Computed values

| compound | symmetry | functional | result |
|---|---|---|---|
| monoclinic calcium tantalum oxide (CaTa2O6) | C2/m | r2SCAN | electrons per atom (filled shells, Ta 5d) 2.4; band centre from the valence band top (filled shells, Ta 5d) -3.22 eV; electrons per atom (filled shells, O 2p) 4.9; band centre from the valence band top (filled shells, O 2p) -1.94 eV |
| V4Rh4Pt5 | I4/m | r2SCAN | electrons per atom (filled shells, V 3d) 3.8; band centre from the Fermi level (filled shells, V 3d) -2.31 eV; electrons per atom (filled shells, Rh 4d) 8.2; band centre from the Fermi level (filled shells, Rh 4d) -2.91 eV; electrons per atom (filled shells, Pt 5d) 8.9; band centre from the Fermi level (filled shells, Pt 5d) -4.22 eV |
| orthorhombic La-Pt-Ga-Al compound LaPtGa2Al | Imm2 | r2SCAN | electrons per atom (filled shells, Ga 4s) 1.1; band centre from the Fermi level (filled shells, Ga 4s) -6.49 eV; electrons per atom (filled shells, Ga 4p) 2.1; band centre from the Fermi level (filled shells, Ga 4p) -3.00 eV; electrons per atom (filled shells, Al 3p) 2.0; band centre from the Fermi level (filled shells, Al 3p) -3.35 eV |
| Ta2Co3Ni3 | Pmmm | r2SCAN | electrons per atom (filled shells, Ta 5d) 4.1; band centre from the Fermi level (filled shells, Ta 5d) -3.66 eV; electrons per atom (filled shells, Co 3d) 7.9; band centre from the Fermi level (filled shells, Co 3d) -2.07 eV; electrons per atom (filled shells, Ni 3d) 8.8; band centre from the Fermi level (filled shells, Ni 3d) -2.51 eV |
| CaPd4Ag2 | I4/mmm | r2SCAN | electrons per atom (filled shells, Pd 4d) 9.6; band centre from the Fermi level (filled shells, Pd 4d) -2.09 eV; electrons per atom (filled shells, Ag 4d) 9.8; band centre from the Fermi level (filled shells, Ag 4d) -4.45 eV |
| cubic Ti-Fe-Rh-Ga compound TiFeRhGa | F-43m | r2SCAN | electrons per atom (filled shells, Ga 4s) 1.2; band centre from the Fermi level (filled shells, Ga 4s) -7.94 eV; electrons per atom (filled shells, Ga 4p) 2.5; band centre from the Fermi level (filled shells, Ga 4p) -3.98 eV |
| cubic Y4GeAs3 | Pm-3m | r2SCAN | electrons per atom (filled shells, Y 4d) 1.9; electrons per atom (filled shells, Ge 4s) 1.4; band centre from the Fermi level (filled shells, Ge 4s) -7.60 eV; electrons per atom (filled shells, Ge 4p) 3.1; band centre from the Fermi level (filled shells, Ge 4p) -1.10 eV; electrons per atom (filled shells, As 4s) 1.5 |
| rhombohedral Pb3Sb2Te2S4 | R-3m | r2SCAN+rVV10 | electrons per atom (filled shells, Pb 6s) 1.9; band centre from the valence band top (filled shells, Pb 6s) -7.56 eV; electrons per atom (filled shells, Pb 6p) 1.5; electrons per atom (filled shells, Sb 5s) 1.9; band centre from the valence band top (filled shells, Sb 5s) -8.75 eV; electrons per atom (filled shells, Sb 5p) 2.6 |
| tetragonal yttrium nickel arsenide (YNi2As2) | I4/mmm | r2SCAN | electrons per atom (filled shells, As 4p) 3.7; band centre from the Fermi level (filled shells, As 4p) -4.97 eV |
| tetragonal lanthanum zinc gallium silicide (La2Zn4Ga3Si) | P-4m2 | r2SCAN | electrons per atom (filled shells, Ga 4s) 1.4; band centre from the Fermi level (filled shells, Ga 4s) -6.54 eV; electrons per atom (filled shells, Ga 4p) 2.8; band centre from the Fermi level (filled shells, Ga 4p) -2.69 eV; electrons per atom (filled shells, Si 3p) 3.1; band centre from the Fermi level (filled shells, Si 3p) -3.34 eV |
| tetragonal calcium nickel indium silicide (Ca2Ni4InSi3) | P-4m2 | r2SCAN | electrons per atom (filled shells, Ni 3d) 8.9; band centre from the Fermi level (filled shells, Ni 3d) -2.10 eV; electrons per atom (filled shells, In 5s) 1.3; band centre from the Fermi level (filled shells, In 5s) -6.20 eV; electrons per atom (filled shells, In 5p) 2.4; band centre from the Fermi level (filled shells, In 5p) -3.57 eV |
| orthorhombic Cr-Ni-Rh compound CrNiRh | Imm2 | r2SCAN | electrons per atom (filled shells, Cr 3d) 5.0; band centre from the Fermi level (filled shells, Cr 3d) -2.25 eV; electrons per atom (filled shells, Ni 3d) 8.8; band centre from the Fermi level (filled shells, Ni 3d) -1.86 eV; electrons per atom (filled shells, Rh 4d) 8.3; band centre from the Fermi level (filled shells, Rh 4d) -3.06 eV |
| Pd2Cu5Ag2 | C2/m | r2SCAN | electrons per atom (filled shells, Pd 4d) 9.5; band centre from the Fermi level (filled shells, Pd 4d) -2.71 eV; electrons per atom (filled shells, Cu 3d) 9.8; band centre from the Fermi level (filled shells, Cu 3d) -2.55 eV; electrons per atom (filled shells, Ag 4d) 9.8; band centre from the Fermi level (filled shells, Ag 4d) -5.03 eV |
| monoclinic Rb2UBr5F | Cm | r2SCAN+U | electrons per atom (filled shells, Rb 4p) 6.0; band centre from the valence band top (filled shells, Rb 4p) -10.29 eV; electrons per atom (filled shells, U 6d) 1.7; band centre from the valence band top (filled shells, U 6d) -3.06 eV; electrons per atom (filled shells, U 5f) 2.8; band centre from the valence band top (filled shells, U 5f) -0.77 eV |
| Au3GaSb | P21/m | r2SCAN | electrons per atom (filled shells, Sb 5s) 1.8; band centre from the Fermi level (filled shells, Sb 5s) -9.49 eV; electrons per atom (filled shells, Sb 5p) 3.5; band centre from the Fermi level (filled shells, Sb 5p) -3.27 eV |
| orthorhombic Mg-Pt-Zn compound Mg5Pt6Zn | Cmmm | r2SCAN | electrons per atom (filled shells, Pt 5d) 9.4; band centre from the Fermi level (filled shells, Pt 5d) -3.29 eV; electrons per atom (filled shells, Zn 3d) 10; band centre from the Fermi level (filled shells, Zn 3d) -7.32 eV |